Simulation summary

With LAK on r²SCAN geometries, we obtain for a Ga atom (neighbours O at 1.81, 1.83 and 1.83 Å; nearest metal Zn at 2.54 Å; 2.81 Å from the defect) with the most spin in its sphere at an O vacancy holding one H (charge 0; as H on metal; the missing O was bonded to 1 Ga and 2 Zn; nearest metals Zn at 1.9 Å, Ga at 1.9 Å, Zn at 2.2 Å, Ga at 2.8 Å and Zn at 2.9 Å) in amorphous InGaZnO4 (remark: a learned potential made the glass; the structure isn't a minimum in HSE06; this form is never the stable one in HSE06) a s-channel spin population in the atom's projector augmented-wave sphere of 0.050 electrons, a p-orbital spin population in the atom's PAW sphere of 0.094 electrons and a d-projected spin population within the atomic PAW sphere of 0.019 electrons.
With r²SCAN, we obtain for an O atom (neighbours Ga at 1.83 Å (which has 4 O), Ga at 1.92 Å (3 O), Ga at 1.94 Å (4 O); 2.78 Å from the defect) at an O vacancy holding one H (charge 0; as H on metal; the missing O was bonded to 3 Ga; nearest metals Ga at 1.8 Å, Ga at 1.9 Å, Ga at 2.1 Å, Ga at 3.1 Å and Ga at 3.3 Å) in amorphous Ga2O3 (a-Ga2O3) (remark: a learned potential made the glass; this form is never the stable one in HSE06) a s-channel spin population in the atom's projector augmented-wave sphere of 0.004 electrons and a p-orbital spin population in the atom's PAW sphere of 0.034 electrons.